First-principles data

alpha-Al2O3 (R-3c), interstitial Fe, charge 0, spin 1, about S6 symmetry, nucleus: Al with 6 O at 1.84 to 1.98 Å, 3.68 Å from the atom with the most spin, mean of 6 alike | PBEsol on HSE06 geometries (remark: the isotropic part lacks core polarization) | ²⁷Al isotropic hyperfine coupling constant: 3.09 MHz | ²⁷Al dipolar hyperfine coupling b (A∥ = a_iso + 2b): 0.47 MHz
wurtzite AlN (P63mc), Cl on N's site, charge +1, spin 1/2, about Cs symmetry, nucleus: Al with 4 N at 1.87 to 1.90 Å, 3.32 Å from the atom with the most spin | DD-PBE0 on HSE06 geometries (remark: the isotropic part lacks core polarization) | ²⁷Al isotropic hyperfine coupling constant: 41.7 MHz | ²⁷Al dipolar hyperfine coupling b (A∥ = a_iso + 2b): 1.54 MHz